{"compound": "InBP2", "space_group": "#160", "system": "(11-20) face, 3.6 Å film", "method": "r2SCAN meta-GGA", "CBM depth below vacuum [eV]": 4.17}
{"compound": "IrAsTe", "space_group": "Pmn21", "system": "(100) surface, 5.9 Å film", "method": "HSE06 hybrid DFT", "CBM depth below vacuum [eV]": 4.85}
{"compound": "Lu2Te3", "space_group": "#148", "system": "(11-20) face, 14.6 Å film", "method": "HISS", "CBM depth below vacuum [eV]": 4.34}
{"compound": "ZnAlAsS", "space_group": "R3m", "system": "(11-20) surface, 3.9 Å film", "method": "HISS", "CBM depth below vacuum [eV]": 2.92}
{"compound": "FrRuF6", "space_group": "#166", "system": "(11-20) face, 8.1 Å film", "method": "HISS", "CBM depth below vacuum [eV]": 5.68}
{"compound": "LaZrSbO6", "space_group": "#149", "system": "(11-20) face, 8.1 Å film", "method": "DFT (PBEsol)", "CBM depth below vacuum [eV]": 4.12}
{"compound": "xenotime-type ScAsO4", "system": "(110) face, 7.1 Å film", "method": "DFT-LDA", "CBM depth below vacuum [eV]": 4.72}
{"compound": "CsIBr2", "space_group": "#166", "system": "(10-10) face, 7.4 Å film", "method": "DFT-LDA", "CBM depth below vacuum [eV]": 4.29}